Compound	Space group	Case	Functional	Longest O–neighbour distance in the first coordination sphere [Å]	Relative volume change [%]
CoSO4	Cmcm	at 4.5 GPa	DFT (PBE)	1.513	-5.956